[DFT-r2SCAN] Be2Se3Zn (Cc), (010) surface, ZnBeSe-terminated, with Se beneath: E_CBM − ESS (lowest unoccupied surface state) = 0.22 eV, direction-averaged surface stress (tensile positive) = 0.2 N/m
[DFT-r2SCAN] Cs2KRh(CN)6 (P21/c), (010) surface, ending in N over CN and C, from the bulk band edges: ionization potential = 7.97 eV
[r²SCAN+rVV10] Sn4TeSe3 (Pm), (001) surface, ending in half a plane of Te over 2 Sn and, on the other side, ending in half a plane of Te over Se: mean specific surface energy = 0.46 J m-2, average of the principal surface stresses (mean of both faces, tension positive) = 1.0 N/m
[DFT-r2SCAN] Al10CaCr2 (P4/nmm), (100) surface, terminated by half a layer of Al, with Ca2Cr2Al2, 4 Al, 4 Al, CrAl, CrAl, 4 Al, 4 Al, Ca2Cr2Al2, 4 Al and 4 Al beneath: work function = 3.96 eV
[DFT-HSE06] stannite Cu2CdGeSe4 (I-42m), (110) surface, ending in CdGeSe2 over Se, from the bulk band edges: conduction band minimum below the vacuum level = 4.76 eV
[DFT-r2SCAN] Gd11O24Y5 (C2), (001) surface, GdO3-terminated, with GdY beneath and, on the other side, GdO2-terminated, with O, 2 Y, O, GdO2, GdO3 and 2 Gd beneath: mean specific surface energy = 1.26 J m-2, energy of occupied surface states above the valence band maximum = 0.36 eV, E_CBM − ESS (lowest unoccupied surface state) = 0.61 eV, average of the principal surface stresses (mean of both faces, tension positive) = 0.2 N/m
[r²SCAN with HSE06 band edges] Sr2Hf3O8 (C2/m) (remark: only lower bounds): p-type pinning level above the valence band edge = 1.46 eV, n-type doping limit (E_CBM − EF) = -0.01 eV
[DFT-r2SCAN] B2CoMg2Rh5 (P4/mbm), (110) surface, terminated by half a layer of Co, with MgRh2 beneath: work function = 4.40 eV
[r²SCAN with HSE06 band edges] As2Ga2Sr (P2/m), As-site Si (Si_As), lattice site 2m, reduced coordinates (0.45, 0, 0.25): acceptor level (0/−1) above Ev = 0.01 eV, acceptor level (0/−1) below Ec = 0.81 eV
[r²SCAN+U] MnMoO6Sr2 (I4/m), (001) surface, terminated by half a layer of Sr, with O beneath: direction-averaged surface stress (tensile positive) = -1.9 N/m
[r²SCAN with HSE06 band edges] La3AgSiS7 (P63), Ce on La's site: 0–0 transition energy for electron capture starting from charge state +1 = 2.00 eV, lattice relaxation energy for electron capture by the +1 charge state = 0.35 eV, average phonon energy ⟨ħω⟩ for electron trapping at a defect of charge +1 = 30 meV, lower-bound estimate of the Huang–Rhys parameter S for electron trapping in charge state +1 = 11.6, classical barrier for nonradiative electron capture in the +1 charge state = 1.94 eV, PL peak position for radiative electron capture by the +1 charge state = 1.65 eV
[DFT-HSE06] β-N4Si3 (P63/m), pair made of Si-site Hf and Si-site Mg (Hf_Si–Mg_Si): association energy (Fermi level in the middle of the gap, positive = bound) = 0.05 eV, association energy (neutral defects, positive = bound) = 0.47 eV
[DFT-r2SCAN] Zr6AuBi (Pm-3), (211) surface, ending in 2 Zr over Zr2AuBi: E_surf = 1.58 J m-2
[r²SCAN+rVV10] GeLaSe4Tl (Pbca), small electron polaron (remark: no self-trapped carrier was found): polaron binding energy = 0.00 eV
[DFT-r2SCAN] Ba4In6O13 (Iba2), (010) surface, InO-terminated, with O beneath, from the bulk band edges: conduction band minimum below the vacuum level = 4.47 eV
[r²SCAN with HSE06 band edges] Ba3CF7O3Sc (Cmcm), F-site S (S_F), Wyckoff site 16h, x = 0.12, y = 0.24, z = 0.5 (remark: further charges may be stable): 0–0 transition energy for electron capture starting from charge state 0 = 4.42 eV, lattice relaxation energy for electron capture by the 0 charge state = 1.51 eV, average phonon energy ⟨ħω⟩ for electron trapping at a defect of charge 0 = 41 meV, lower-bound estimate of the Huang–Rhys parameter S for electron trapping in charge state 0 = 37.1, classical barrier for nonradiative electron capture in the 0 charge state = 1.41 eV, PL peak position for radiative electron capture by the 0 charge state = 2.91 eV
[r²SCAN+rVV10] AgCl4Pu (C2/m): atomic volume = 26.9 Å³/atom
[DFT-r2SCAN] Ca5Nb4O15 (P-3m1), (0001) surface, ending in Ca over 3 O, from the bulk band edges: ionization potential = 6.29 eV
[r²SCAN+rVV10 with HSE06 band edges] Ge2S3 (Pnma), Ge vacancy (V_Ge), multiplicity 4, Wyckoff letter c, fractional position 0.05, 0.25, 0.16 (remark: further charges may be stable): transition level (0/−2) above Ev = 0.53 eV, transition level (0/−2) below Ec = 0.46 eV
[DFT-r2SCAN] ScRh3B (Pm-3m), (100) surface, ending in Rh2B over ScRh: work function = 5.40 eV
[r²SCAN with HSE06 band edges] Al2S4Sr (Fddd), S-site Cl (Cl_S), lattice site 32h, frac. coords 0.0 0.25 0.67, in the growth limit where the defect forms most readily: E_form (EF at midgap) = 0.61 eV
[DFT-HSE06] Hf3O8Zr (P-1), (10-2) surface, terminated by 4 O, with 2 O beneath, from the bulk band edges: ionization potential = 6.94 eV
[DFT-HSE06] anatase O2Ti (I41/amd), S_i diffusion, q=+2: migration energy (Em) for three-dimensional transport = 1.07 eV
[r²SCAN+rVV10 with HSE06 band edges] Cs3Bi2Br9 (P-3m1), Sn on Bi's site, in the growth that favours it most: E_form (EF at midgap) = 0.20 eV